[r2SCAN with HSE06 band edges] Zn2SnO4 [P4122], interstitial H, in the growth that favours it most, with chemical potentials relative to the elements of -0.71 eV for H (remark: a lower state may be missing; not checked against measurements): E_form at the VBM (q = +1) = -1.74 eV, formation energy with the Fermi level at midgap = -0.10 eV
[r2SCAN with HSE06 band edges] ordered Mg0.25Zn0.75Se [P-43m], tungsten dopant on a zinc site (W_Zn), atomically ordered alloy, growth limit most favourable to defect formation, tungsten and zinc chemical potentials of 0 and -0.79 eV, respectively, measured from the elements (remark: an unsure finite-size correction; not checked against measurements): E_form at the VBM (q = +4) = 0.99 eV, E_form at the VBM (q = +3) = 0.69 eV
[r2SCAN with HSE06 band edges] Al7 B1 N8 [Cm], titanium interstitial (Ti_i), chemically ordered alloy, growth conditions giving the lowest formation energy, Δμ(Ti) = -1.89 eV with respect to elemental Ti (remark: a lower state may be missing; the host itself is unstable; the chemical potentials are unsure; an unsure finite-size correction; not checked against measurements): E_form at the VBM (q = +4) = -4.74 eV, E_form at the VBM (q = +3) = -3.35 eV
[r2SCAN+rVV10 with HSE06 band edges] Bi1 Sb1 Te3 [P2/m], germanium dopant on a tellurium site (Ge_Te), ordered alloy, 2n site, 1 Sb + 2 Bi nearest neighbours at a mean 3.04 Å, under the growth conditions most favourable to the defect, Δμ_Ge = 0 eV, Δμ_Te = -0.22 eV (remark: an unsure finite-size correction; not checked against measurements): E_form at the VBM (q = 0) = 1.64 eV, E_form at the VBM (q = -2) = 1.82 eV, formation energy with the Fermi level at midgap = 1.21 eV
[r2SCAN with HSE06 band edges] zeta-Nb2O5, indium dopant on a niobium site (In_Nb), growth conditions chosen to minimise the dopant's formation energy, chemical potentials of -3.31 eV (In) and -7.36 eV (Nb) referenced to the elements (remark: not checked against measurements): E_form at the VBM (q = 0) = 3.53 eV
[r2SCAN with HSE06 band edges] fluorite CeO2, Au on the Ce site, in the growth that favours it most, with chemical potentials relative to the elements of 0 eV for Au and -8.97 eV for Ce (remark: not checked against measurements): E_form at the VBM (q = +1) = 2.87 eV, E_form at the VBM (q = 0) = 4.55 eV, E_form at the VBM (q = -1) = 5.38 eV, formation energy with the Fermi level at midgap = 3.56 eV
[HSE06] cubic Sc2O3 [Ia-3], K on Sc's site, on the 8a site with 6 O neighbours at a mean 2.12 Å, with the pure elements as reservoirs (remark: a hybrid suits this metal reservoir poorly; not checked against measurements): E_form at the VBM (q = -2) = 13.46 eV
[r2SCAN with HSE06 band edges] hafnon (HfSiO4), silver interstitial (Ag_i), best-case growth conditions for incorporation, μ_Ag = 0 eV with the elemental standard state as zero (remark: a lower state may be missing; an unsure finite-size correction; not checked against measurements): E_form at the VBM (q = +3) = 0.02 eV